Task: estimate the DFT-PBEsol result for Ba2YNbO6 in Fm-3m (+1.5% biaxial strain in the (001) plane, other dimensions held) (remark: doubtful).
Answer: mean electron effective mass 0.69 m_e

Q: What does vdW-DF-C09 give for PbMgSb4O12 in P-31m?
A: The mean electron effective mass is 0.35 m_e.

Task: estimate the PBE+D3(BJ) result for B2AlAsSb2 in #156.
Answer: mean electron effective mass 0.33 m_e

Task: estimate the DFT-PBEsol result for Al2GaInS6 in #146 (remark: doubtful).
Answer: mean electron effective mass 0.14 m_e

Q: What does DFT-PBE give for MoWS2Se2 in #156 (at 1.5 GPa)?
A: The mean electron effective mass is 0.51 m_e.

Task: estimate the DFT (r2SCAN) result for calomel (HgCl).
Answer: mean electron effective mass 0.60 m_e

Task: estimate the DFT (LDA) result for Zr2PbBaO6 in #123 (+1% biaxial strain in the (001) plane, other dimensions held) (remark: doubtful).
Answer: mean electron effective mass 0.50 m_e

Q: What does DFT-PBE give for gamma-Si3N4 (+2.4% biaxial strain in the (001) plane)?
A: The mean electron effective mass is 0.38 m_e.
When Si3N4 (amorphous) is measured, the electron mass is 0.5 m_e (film, approximate value).

Task: estimate the DFT-PBEsol result for Li2Si2O5 in #37 (+3% biaxial strain in the (001) plane).
Answer: mean electron effective mass 0.55 m_e

Task: estimate the GLLB-SC result for Cu3K3As2 in #166 (+1.5% biaxial strain in the (0001) plane) (remark: doubtful: the result may have an error that comes from the set-up or the analysis).
Answer: mean electron effective mass 0.50 m_e

Q: What does optB86b-vdW give for monoclinic AlNbO4 in C2/m (+4.5% biaxial strain in the (100) plane) (remark: doubtful)?
A: The mean electron effective mass is 1.36 m_e.

Task: estimate the mBJ result for In2AlGa3N6 in #157.
Answer: mean electron effective mass 0.22 m_e